{"formula": "Mg₆AuBi₂", "sg": "P-62m, no. 189", "xc": "r²SCAN", "quadrupole coupling size (Bi) [MHz]": 32.5, "highest NQR line (Bi) [MHz]": 5.42}
{"formula": "Fe₁₀Al₆B", "sg": "P-31m, no. 162", "xc": "r2SCAN + spin-orbit coupling", "magnetic anisotropy constant [MJ/m³]": -0.072, "magnetic anisotropy energy [meV per magnetic atom]": -0.0094}
{"formula": "tetragonal SnO", "xc": "r2SCAN+rVV10", "field gradient Vzz (O) [×10²¹ V/m²]": 0.16}
{"formula": "Rh₇Al", "sg": "Fm-3m, no. 225", "xc": "r²SCAN", "lowest plasmon [eV]": 22.14}
{"formula": "SrSnO₃", "sg": "Imma, no. 74", "case": "Va(Sn)", "xc": "r2SCAN with HSE06 band edges", "remark": "The perfect crystal gains by a distortion that a defect or a carrier set off in another calculation, so it is probably unstable at 0 K, and these numbers are for the undistorted form", "transition level above valence band (0/-3) [eV]": 1.70, "transition level below conduction band (0/-3) [eV]": 1.78, "transition level above valence band (-3/-4) [eV]": 1.85, "transition level below conduction band (-3/-4) [eV]": 1.62}
{"formula": "Ba₅P₃", "sg": "C2/m, no. 12", "xc": "r2SCAN+rVV10", "energy of formation [eV/atom]": -1.14}
{"formula": "monolayer bismuth telluride stacked on monolayer antimony telluride", "xc": "r2SCAN+rVV10 with HSE06 band edges", "remark": "unreliable, as it has next to no gap; this method failed a lab check: barrier for holes", "hole barrier from the lower sheet into the upper [eV]": 0.386}
{"formula": "Mn2TiAl", "sg": "Fm-3m", "xc": "r²SCAN", "longitudinal sound speed [km/s]": 6.06, "transverse sound speed [km/s]": 3.78, "mean sound speed [km/s]": 4.17, "Debye temperature [K]": 523}
{"formula": "HfCuGe", "sg": "I4/mmm", "case": "neutral Ge vacancy, Ge-rich", "xc": "r²SCAN", "unrelaxed formation energy [eV]": 3.42}
{"formula": "FeCuGe4", "sg": "I4/mcm", "xc": "r2SCAN + spin-orbit coupling", "orbital moments (spins along c, Fe) [μB]": 0.032, "orbital moments (spins along a, Fe) [μB]": 0.042}
{"formula": "Li₃CrH₂O₂", "sg": "Cmmm, no. 65", "xc": "r2SCAN + spin-orbit coupling", "magnetic anisotropy constant [MJ/m³]": 0.060, "magnetic anisotropy energy [meV per magnetic atom]": 0.024}
{"formula": "AgBi₄F₁₃", "sg": "I-4, no. 82", "case": "Zr(Bi), Δμ at the growth limit of lowest defect ΔH_f", "xc": "r2SCAN with HSE06 band edges", "formation energy with Fermi level at valence band top (charge +1) [eV]": -1.67}
{"formula": "BaIrSn₂", "sg": "Cmcm, no. 63", "case": "193Ir Mössbauer parameters", "xc": "r²SCAN", "quadrupole splitting (Ir) [mm/s]": -1.78, "field gradient Vzz (Ir) [×10²¹ V/m²]": -10.1, "field gradient's asymmetry (Ir)": 0.96}
{"formula": "YPd₄Au₂", "sg": "I4/mmm, no. 139", "xc": "r²SCAN", "field gradient Vzz (Au) [×10²¹ V/m²]": -7.37, "field gradient's asymmetry (Au)": 0.00, "quadrupole coupling size (Au) [MHz]": 97.5, "highest NQR line (Au) [MHz]": 48.8}
{"formula": "m-HfO₂", "case": "Oᵢ–W(Hf) center", "xc": "HSE06", "net spin moment (charge +4) [μB]": 0}
{"formula": "SrAg₂TiS₄", "sg": "I222, no. 23", "xc": "r²SCAN", "rms displacement along one axis at 0 K (Ag) [Å]": 0.055, "rms displacement along one axis at 0 K (Sr) [Å]": 0.052, "rms displacement along one axis at 0 K (Ti) [Å]": 0.048, "rms displacement along one axis at 0 K (S) [Å]": 0.059}
{"formula": "RhPd₁₂Cu₃", "sg": "P4/mmm, no. 123", "xc": "r2SCAN + spin-orbit coupling", "orbital moments (spins along c, Rh) [μB]": 0.102, "orbital moments (spins along a, Rh) [μB]": 0.118}
{"formula": "SrIrAl", "sg": "Pbcm, no. 57", "xc": "r²SCAN", "quadrupole coupling size (Ir) [MHz]": 334, "highest NQR line (Ir) [MHz]": 168}
{"formula": "Ba₄FeRuO₈", "sg": "Cmmm, no. 65", "xc": "r2SCAN + spin-orbit coupling", "orbital moments (spins along [0.16 1 0], Fe) [μB]": 0.021, "orbital moments (spins along [0.16 1 0], Ru) [μB]": -0.006, "orbital moments (spins along c, Fe) [μB]": 0.020, "orbital moments (spins along c, Ru) [μB]": -0.009}
{"formula": "NbAuGaAl", "sg": "Pmmm, no. 47", "xc": "r²SCAN", "field gradient Vzz (Au) [×10²¹ V/m²]": 28.3, "field gradient's asymmetry (Au)": 0.34}
{"formula": "BaPt4Bi12", "sg": "Im-3", "xc": "r2SCAN+rVV10", "field gradient Vzz (Pt) [×10²¹ V/m²]": 0.83, "field gradient's asymmetry (Pt)": 0.00}
{"formula": "BiSnSbO₆", "sg": "P312, no. 149", "case": "Sn(Bi), Δμ at the growth limit of lowest defect ΔH_f", "xc": "r2SCAN with HSE06 band edges", "remark": "further charges may be stable", "formation energy with Fermi level at valence band top (charge +1) [eV]": -0.26}
{"formula": "zinc tin arsenide (100) [I-42d]/AlInAs₂ (001) [P-4m2] [zincblende (100)] heterojunction, fit 3", "xc": "r2SCAN+rVV10 with HSE06 band edges", "remark": "not checked against measurements", "valence offset (film less substrate) [eV]": 0.34}
{"formula": "CuMnFe₄O₈", "sg": "F-43m, no. 216", "xc": "r2SCAN+U", "quadrupole coupling size (Mn) [MHz]": 1.62, "highest NQR line (Mn) [MHz]": 0.485, "field gradient Vzz (Fe) [×10²¹ V/m²]": -2.14, "field gradient's asymmetry (Fe)": 0.64}